Compound; Space group; Case; Functional; Result
(10-1)-oriented LaTiF7 surface; P2_1/c; La termination above 2 F; r²SCAN; perpendicular relaxation of the outermost lanthanum atoms away from the slab's central plane -0.74 Å
SrCaCu(PO4)2; P-1; (001) surface, ending in Sr over 2 O; r²SCAN; perpendicular relaxation of the outermost strontium atoms away from the slab's central plane -0.35 Å
(110)-oriented zinc blende magnesium telluride surface; -; MgTe termination above MgTe; r2SCAN+rVV10; "perpendicular relaxation of the outermost tellurium atoms away from the slab's central plane 0.18 Å; perpendicular relaxation of the outermost magnesium atoms away from the slab's central plane -0.53 Å"
(021)-oriented Ba5Mg2 surface; Ibam; Ba termination above Ba and BaMg2; r²SCAN; perpendicular relaxation of the outermost barium atoms away from the slab's central plane -0.22 Å
(11-21)-oriented BaPt3Au2 surface; P6/mmm; a half layer of Pt termination above BaPt2Au2; r²SCAN; perpendicular relaxation of the outermost platinum atoms away from the slab's central plane -0.44 Å
(001)-oriented ScHf3S6 surface; C2/m; a half layer of Hf termination above 3 S; r²SCAN; perpendicular relaxation of the outermost hafnium atoms away from the slab's central plane -0.53 Å
CaNiSi2O6; C2/c; (110) surface, ending in O over Ni; r2SCAN+U; perpendicular relaxation of the outermost oxygen atoms away from the slab's central plane 0.02 Å
(111)-oriented VIr3 surface; Pm-3m; VIr3 termination above VIr3; r²SCAN; "perpendicular relaxation of the outermost vanadium atoms away from the slab's central plane -0.13 Å; perpendicular relaxation of the outermost iridium atoms away from the slab's central plane -0.05 Å"
(100)-oriented θ-aluminum(III) oxide surface; -; O termination above AlO; r²SCAN; perpendicular relaxation of the outermost oxygen atoms away from the slab's central plane -0.05 Å
(001)-oriented Ho2AlSi2 surface; Immm; Ho termination above AlSi2; r²SCAN; perpendicular relaxation of the outermost holmium atoms away from the slab's central plane -0.16 Å
Sc2Se3; Fddd; (001) surface, ending in ScSe2 over Sc2Se2; r²SCAN; "perpendicular relaxation of the outermost selenium atoms away from the slab's central plane 0.09 Å; perpendicular relaxation of the outermost scandium atoms away from the slab's central plane -0.28 Å"
(001)-oriented Sc2Zr2O7 surface; C2/m; a half layer of Sc termination above 2 O; r²SCAN; perpendicular relaxation of the outermost scandium atoms away from the slab's central plane -1.16 Å
Ba2ZnMoO6; Fm-3m; (110) surface, ending in 2 O over Ba2ZnMoO2; r²SCAN; perpendicular relaxation of the outermost oxygen atoms away from the slab's central plane -0.09 Å
Sr3(AsO4)2; R-3m; (10-11) surface, ending in half a plane of Sr over Sr and O; r²SCAN; perpendicular relaxation of the outermost strontium atoms away from the slab's central plane -0.57 Å
CaFeO3; P21/c; (10-1) surface, ending in 2 O over O; r²SCAN; perpendicular relaxation of the outermost oxygen atoms away from the slab's central plane -0.18 Å
(100)-oriented La3SbO3 surface; C2/m; O termination above La2Sb; r²SCAN; perpendicular relaxation of the outermost oxygen atoms away from the slab's central plane -0.14 Å
In6IrO12; R-3; (10-11) surface, ending in InO2 over In; r²SCAN; perpendicular relaxation of the outermost indium atoms away from the slab's central plane -0.20 Å
(10-10)-oriented Zr6FeAl2 surface; P-62m; Zr termination above Al; r²SCAN; perpendicular relaxation of the outermost zirconium atoms away from the slab's central plane -0.14 Å
ScRh4In3; I4/mmm; (101) surface, ending in half a plane of In over Rh, In, Rh and Sc; r²SCAN; perpendicular relaxation of the outermost indium atoms away from the slab's central plane -0.12 Å
(0001)-oriented CaSnTeO6 surface; P-31c; a half layer of Ca termination above 3 O; r²SCAN; perpendicular relaxation of the outermost calcium atoms away from the slab's central plane -0.53 Å
(100)-oriented Ca5MgIn6 surface; Immm; Ca5MgIn6 termination above Ca5MgIn6; r²SCAN; perpendicular relaxation of the outermost magnesium atoms away from the slab's central plane -0.08 Å
RuZn3; I4/mmm; (001) surface, ending in half a plane of Zn over Zn; r²SCAN; perpendicular relaxation of the outermost zinc atoms away from the slab's central plane -0.22 Å
(011)-oriented Sr3Ga4 surface; Immm; a half layer of Sr termination above Sr and Ga; r²SCAN; perpendicular relaxation of the outermost strontium atoms away from the slab's central plane -0.36 Å
Ca3Al2O6 (C3A); I4/mmm; (001) slab, O termination above Ca; r²SCAN; perpendicular relaxation of the outermost oxygen atoms away from the slab's central plane 0.00 Å
Ga(IO3)3 (gallium(III) iodate); P6_3; (11-20) slab, a half layer of Ga termination above O; r²SCAN; perpendicular relaxation of the outermost gallium atoms away from the slab's central plane -0.89 Å
(2-1-12)-oriented LaTiSbO6 surface; P312; O termination above 2 O; r²SCAN; perpendicular relaxation of the outermost oxygen atoms away from the slab's central plane -0.12 Å
(11-2)-oriented BaCr(PO4)2 surface; C2/m; O termination above O and 2 O; r²SCAN; perpendicular relaxation of the outermost oxygen atoms away from the slab's central plane -0.16 Å
(001)-oriented scheelite-type lutetium vanadate surface; -; 2 O termination above LuV; r²SCAN; perpendicular relaxation of the outermost oxygen atoms away from the slab's central plane -0.01 Å
SrAl12O19; P63/mmc; (10-12) surface, ending in half a plane of Al over AlO; r²SCAN; perpendicular relaxation of the outermost aluminum atoms away from the slab's central plane -0.56 Å
(10-10)-oriented Zr2Al3C4 surface; P6_3/mmc; Al2C (out of Al4C4) termination above AlC2 (out of Zr2AlC2), 2 Zr (out of Zr2AlC2), Al2C3 (out of Al4C4) and Zr2AlC2; r²SCAN; "perpendicular relaxation of the outermost aluminum atoms away from the slab's central plane -0.25 Å; perpendicular relaxation of the outermost carbon atoms away from the slab's central plane -0.04 Å"
NaNpO2(CO3); Pmn2_1; (110) slab, Na termination above O; r²SCAN; perpendicular relaxation of the outermost sodium atoms away from the slab's central plane -2.46 Å
(10-14)-oriented LaAu3F12 surface; R-3c; F (out of AuF2) termination above F, AuF (out of AuF2) and F; r²SCAN; perpendicular relaxation of the outermost fluorine atoms away from the slab's central plane -1.12 Å